Simulation summary

Formula & Symmetry & System & Theory & Remark & Theoretical band gap [eV] \\
\hline
Cr1 Mo1 N2 & #164 & under 8 GPa & optB86b-vdW & doubtful & 0.00 \\
SnWO5 & Cm & at 5 GPa & PBE0@PBE & - & 4.74 \\